Computed values

Tl$_{2}$SbBi [P4/mmm, tetragonal] by GGA-PBEsol => DOS within ~0.2 eV of E$_{F}$ 0.493 states/eV per atom, Fermi-surface average of v$_{F}$ 6.479 10⁵ m/s